formula & symmetry & system & functional & remark & ΔE$_{overall}$ per atom removed [eV] \\
\hline
periodic bulk crystal of AlF$_{3}$ & R-3c & etch reaction AlF3(s) + 3 HCOOH(g) → Al(HCOO)3(g) + 3 HF(g) & r2SCAN+rVV10 & - & 3.22 \\
LaF$_{3}$(0001) & - & reaction La* + 3 F* + CH3COOH(g) → La vacancy + LaF2(CH3COO)(g) + HF(g) at a top La atom (originally bonded to 9 F), in-plane supercell area: 1.33 nm2 & r2SCAN+rVV10 & this method missed its lab check on which materials etch & 6.10 \\
fluorinated (0001)-oriented alpha-phase Al$_{2}$O$_{3}$, fluorine areal density 15.3×10¹⁴ cm⁻² & - & reaction Al* + 3 F* + 2 C2H6(g) → Al vacancy + AlF(C2H5)2(g) + 2 HF(g) at a top Al atom (originally bonded to 3 O and 3 F), in-plane supercell area: 1.37 nm2 & r2SCAN+rVV10 & this method missed its lab check on which materials etch & 8.87 \\
periodic bulk crystal of CuCl$_{2}$ & C2/m & etch reaction CuCl2(s) + H2(g) → CuHCl(g) + HCl(g) & rev-vdW-DF2//r2SCAN+rVV10 & only r2SCAN+rVV10 has a lab check's verdict & 2.78 \\
clean (10$\bar{1}$0)-oriented slab of wurtzite ZnO & - & reaction Zn* + 2 HCl(g) + 2 PMe3(g) → Zn vacancy holding 2 H + ZnCl2(PMe3)2(g) at a top Zn atom (originally bonded to 3 O), in-plane supercell area: 1.34 nm2 & rev-vdW-DF2//r2SCAN+rVV10 & not checked against measurements & -3.13 \\
F-terminated β-Ga$_{2}$O$_{3}$(010) (11.6 F/nm²) & - & reaction Ga* + 3 F* + Zn(C2H5)2(g) → Ga vacancy + GaF2(C2H5)(g) + ZnF(C2H5)(g) at a top Ga atom (originally bonded to 3 F and 2 O), in-plane supercell area: 1.37 nm2 & RPBE//r2SCAN+rVV10 & r2SCAN+rVV10 missed its lab check on which materials etch; the surface is metastable, as it has a lower form & 1.48 \\
β-ZrF4(100) & - & reaction Zr* + 4 F* + 4 Hacac(g) → Zr vacancy + Zr(acac)4(g) + 4 HF(g) at a top Zr atom (originally bonded to 6 F), 1.54 nm² cell & rev-vdW-DF2//r2SCAN+rVV10 & r2SCAN+rVV10 missed its lab check on which materials etch & 3.00 \\
bulk HfF4 & C2/c & etch reaction HfF4(s) + pyridine(g) → HfF4(py)(g) (py = pyridine) & RPBE//r2SCAN+rVV10 & only r2SCAN+rVV10 has a lab check's verdict & -0.21 \\
ZnCl$_{2}$(100) (δ polymorph) & - & reaction Zn* + 2 Cl* + THF(g) → Zn vacancy + ZnCl2(THF)(g) at a top Zn atom (originally bonded to 4 Cl), in-plane supercell area: 1.82 nm2 & HSE06-D3(BJ)//r2SCAN+rVV10 & not checked against measurements & 1.83 \\
surface-fluorinated monoclinic HfO$_{2}$($\bar{1}$11) (F coverage: 18.3 atoms/nm²) & - & reaction Hf* + 4 F* + CO(g) → Hf vacancy + HfF4(CO)(g) at a top Hf atom (originally bonded to already come out onto the surface, 6.3 Å from its site, and has 6 F), after surface restructuring, in a cell of 1.31 nm² & RPBE//r2SCAN+rVV10 & not checked against measurements; the surface has many rebuilt forms, and lower ones may exist; the surface is metastable, as it has a lower form & 0.93 \\
Ru(0001) carrying one adatom & - & reaction Ru* + 5 CO(g) → Ru(CO)5(g) at the added Ru atom (originally bonded to 3 Ru), in-plane supercell area: 1.57 nm2 & rev-vdW-DF2//r2SCAN+rVV10 & not checked against measurements; its electronic state is in doubt & -5.15 \\
($\bar{1}$11) crystal plane of beta-phase ZrF$_{4}$, as a surface & - & reaction Zr* + 4 F* + 3 SiBr4(g) → Zr vacancy + ZrFBr3(g) + 3 SiFBr3(g) at a top Zr atom (originally bonded to 6 F), in-plane supercell area: 1.80 nm2 & rev-vdW-DF2//r2SCAN+rVV10 & r2SCAN+rVV10 missed its lab check on which materials etch & 1.24 \\
YF$_{3}$(010) & - & reaction Y* + 3 F* + pyridine(g) → Y vacancy + YF3(py)(g) (py = pyridine) at a top Y atom (originally bonded to 8 F), in-plane supercell area: 1.66 nm2 & RPBE//r2SCAN+rVV10 & not checked against measurements & 2.34 \\
MgCl$_{2}$(10$\bar{1}$4) & - & reaction Mg* + 2 Cl* + 2 PMe3(g) → Mg vacancy + MgCl2(PMe3)2(g) at a top Mg atom (originally bonded to 5 Cl), in-plane supercell area: 1.56 nm2 & RPBE//r2SCAN+rVV10 & not checked against measurements & 0.50 \\
periodic bulk crystal of InF$_{3}$ & R-3c & etch reaction InF3(s) + HCl(g) → InF2Cl(g) + HF(g) & ωB97M-V//r2SCAN+rVV10 & only r2SCAN+rVV10 has a lab check's verdict & 2.84 \\
NiCl2(10-14) & - & reaction Ni* + 2 Cl* + 2 SMe2(g) → Ni vacancy + NiCl2(SMe2)2(g) at a top Ni atom (originally bonded to 5 Cl), 1.44 nm² cell & HSE06-D3(BJ)//r2SCAN+rVV10 & not checked against measurements; another spin state is close in energy & 1.10 \\
ScF$_{3}$ (100) facet at its site of sixfold coordination & - & reaction Sc* + 3 F* + 2 CH4(g) → Sc vacancy + ScF(CH3)2(g) + 2 HF(g) at a top Sc atom (originally bonded to 6 F), in-plane supercell area: 1.62 nm2 & r2SCAN+rVV10 & this method missed its lab check on which materials etch; includes a rearrangement of the surface; the vacancy's form may be peculiar to r2SCAN+rVV10 & 9.95 \\
fluorinated bixbyite In$_{2}$O$_{3}$(111) with 3.4 F/nm² & - & reaction In* + 3 F* + CH3OH(g) → In vacancy + InF2(OCH3)(g) + HF(g) at a top In atom (originally bonded to 3 O and 3 F), in-plane supercell area: 1.78 nm2 & ωB97M-V//r2SCAN+rVV10 & r2SCAN+rVV10 missed its lab check on which materials etch & 6.98 \\
periodic bulk crystal of MgF$_{2}$ & P42/mnm & etch reaction MgF2(s) + Hhfac(g) → MgF(hfac)(g) + HF(g) & r2SCAN+rVV10 & - & 3.46 \\
fluorinated monoclinic ZrO2(-111), with 18.0 F per nm² & - & reaction Zr* + 4 F* + 4 HI(g) → Zr vacancy + ZrI4(g) + 4 HF(g) at a top Zr atom (originally bonded to already come out onto the surface, 6.4 Å from its site, and has 6 F), in a rebuilt form of the surface, 1.33 nm² cell & r2SCAN+rVV10 & this method missed its lab check on which materials etch; the surface has many rebuilt forms, and lower ones may exist; the surface is metastable, as it has a lower form & 3.67 \\
bulk SrF2 & Fm-3m & etch reaction SrF2(s) + 2 Hacac(g) → Sr(acac)2(g) + 2 HF(g) & ωB97M-V//r2SCAN+rVV10 & only r2SCAN+rVV10 has a lab check's verdict & 3.47 \\
amorphous-phase AlOF & - & reaction Al* + 3 F* + 2 Zn(C2H5)2(g) → Al vacancy + AlF(C2H5)2(g) + 2 ZnF(C2H5)(g) at a top Al atom (originally bonded to 4 F and 2 O), after surface restructuring, in a cell of 1.39 nm² & rev-vdW-DF2//r2SCAN+rVV10 & r2SCAN+rVV10 missed its lab check on which materials etch; one site of one small amorphous model & 5.95 \\
GaF$_{3}$(01$\bar{1}$2) (5-fold-coordinated site) & - & reaction Ga* + 3 F* + 2 CH3OH(g) → Ga vacancy + GaF(OCH3)2(g) + 2 HF(g) at a top Ga atom (originally bonded to 5 F), in-plane supercell area: 2.01 nm2 & HSE06-D3(BJ)//r2SCAN+rVV10 & r2SCAN+rVV10 missed its lab check on which materials etch & 4.69 \\
CoCl$_{2}$(10$\bar{1}$4) & - & reaction Co* + 2 Cl* + 2 C2H6(g) → Co vacancy + Co(C2H5)2(g) + 2 HCl(g) at a top Co atom (originally bonded to 5 Cl), in-plane supercell area: 1.49 nm2 & rev-vdW-DF2//r2SCAN+rVV10 & r2SCAN+rVV10 missed its lab check on which materials etch; another spin state is close in energy & 5.34 \\